First-principles data

diamond-cubic germanium (space group Fd3̄m), substitutional Nb dopant (Nb(Ge)), at the measured lattice, charge -1, spin 1, about Td symmetry, nucleus: Ge with 4 Ge at 2.44 to 2.45 Å, 4.04 Å from the atom with the most spin, mean of 12 alike by PBEsol on HSE06 geometries (remark: the isotropic part lacks core polarization) => isotropic component of the germanium-73 hyperfine tensor -10.9 MHz, anisotropic ⁷³Ge hyperfine coupling constant b (A∥ = a + 2b) -0.25 MHz
zinc-blende SiGe (space group F-43m), Ag on Si's site, an ordered alloy, charge -2, spin 1/2, about C1 symmetry, nucleus: Ge with 3 Si at 2.36 to 2.40 Å and 1 Ag at 2.46 Å, 3.93 Å from the atom with the most spin by r2SCAN on HSE06 geometries (remark: the isotropic part lacks core polarization) => isotropic component of the germanium-73 hyperfine tensor -30.6 MHz, anisotropic ⁷³Ge hyperfine coupling constant b (A∥ = a + 2b) -4.71 MHz
hexagonal germanium dioxide, F–Al complex (F(O)–Al(Ge)), charge -1, spin 1/2, about C1 symmetry, nucleus: Ge with 3 O at 1.79 Å, with the most spin by DD-PBE0 on HSE06 geometries (remark: this charge is never the stable one; the isotropic part lacks core polarization) => isotropic component of the germanium-73 hyperfine tensor -889 MHz, anisotropic ⁷³Ge hyperfine coupling constant b (A∥ = a + 2b) -18.1 MHz
sapphire (alumina), Zr–Ge complex (Zr(Al)–Ge(Al)), charge -1, spin 1/2, about C3 symmetry, nucleus: Ge with 3 O at 2.00 to 2.01 Å, part of the defect and with the most spin by PBEsol on HSE06 geometries (remark: the isotropic part lacks core polarization) => isotropic component of the germanium-73 hyperfine tensor -180 MHz, anisotropic ⁷³Ge hyperfine coupling constant b (A∥ = a + 2b) -25.5 MHz